DFT (LDA) run on Mn2RhTi3 in No. 123 finished: mean density of states in a window of roughly ±0.4 eV centred on E_F = 0.755 states/eV per atom, maximum spin magnetic moment on a single atom = 0.000 Bohr magnetons
optB86b-vdW run on AgGeSiAs3 in P1 finished: mean density of states in a window of roughly ±0.4 eV centred on E_F = 0.178 states/eV per atom
r2SCAN+SOC run on Ga3NPSb in No. 8 finished: mean density of states in a window of roughly ±0.4 eV centred on E_F = 0.129 states/eV per atom
DFT-PBEsol run on Al6CdW3Zn2 in No. 69 (remark: doubtful: it relaxed to a cell whose proportions differ from the given one's by over 8%) finished: mean density of states in a window of roughly ±0.4 eV centred on E_F = 0.135 states/eV per atom, G_H = 104.1 GPa, polycrystalline Young's modulus (Hill) = 256.1 GPa, highest Γ-point phonon frequency of the simulation cell = 392.2 cm-1, E_mix (ref. WZnAl2 and WCdAl2, both I4/mmm) = 11.78 meV/atom, Poisson's ratio ν_H in the Hill approximation = 0.230
BEEF-vdW run on MoNbS2Se2 in No. 38 finished: mean density of states in a window of roughly ±0.4 eV centred on E_F = 0.517 states/eV per atom
DFT (LDA) run on Cd6S3SeTe2 in C2/m finished: mean density of states in a window of roughly ±0.4 eV centred on E_F = 0.228 states/eV per atom
r2SCAN+rVV10 run on S8SnTa2W in No. 156, on the lattice of Ta2WSnSe8 finished: mean density of states in a window of roughly ±0.4 eV centred on E_F = 0.360 states/eV per atom
optB88-vdW run on TaZr4TiN6 in P4mm finished: mean density of states in a window of roughly ±0.4 eV centred on E_F = 0.376 states/eV per atom
r2SCAN+SOC run on Ca4La3YZn4 in No. 8 finished: mean density of states in a window of roughly ±0.4 eV centred on E_F = 0.916 states/eV per atom, E_mix (ref. CaLaZn and CaYZn, both I4mm) = 8.154 meV/atom
DFT (r2SCAN) run on Ni8LiCu3 in P-3m1 finished: mean density of states in a window of roughly ±0.4 eV centred on E_F = 0.914 states/eV per atom, spin polarization near E_F = -65.38 %, highest Γ-point phonon frequency of the simulation cell = 463.1 cm-1, maximum spin magnetic moment on a single atom = 0.681 Bohr magnetons, E_mix (ref. Ni2Cu and Ni2Li, both P-3m1) = -17.53 meV/atom
r2SCAN+rVV10 run on MnW3B8 in Fmmm (remark: not the ground state) finished: mean density of states in a window of roughly ±0.4 eV centred on E_F = 0.368 states/eV per atom, spin polarization near E_F = 9.48 %, maximum spin magnetic moment on a single atom = 3.687 Bohr magnetons
DFT (LDA) run on FeOSr3 in No. 221 finished: mean density of states in a window of roughly ±0.4 eV centred on E_F = 1.333 states/eV per atom, spin polarization near E_F = -61.03 %, maximum spin magnetic moment on a single atom = 2.822 Bohr magnetons
vdW-DF-cx run on MnSe4V in No. 10 finished: mean density of states in a window of roughly ±0.4 eV centred on E_F = 0.585 states/eV per atom, spin polarization near E_F = 38.99 %, maximum spin magnetic moment on a single atom = 3.010 Bohr magnetons
WC run on SnV in No. 65 finished: mean density of states in a window of roughly ±0.4 eV centred on E_F = 0.787 states/eV per atom
hybrid DFT (HSE06) run on In2NSb in No. 156 (remark: doubtful) finished: mean density of states in a window of roughly ±0.4 eV centred on E_F = 0.313 states/eV per atom
DFT (LDA) run on Ru2CuPtO8 in Immm, -1.5% biaxial strain in the (100) plane finished: mean density of states in a window of roughly ±0.4 eV centred on E_F = 0.623 states/eV per atom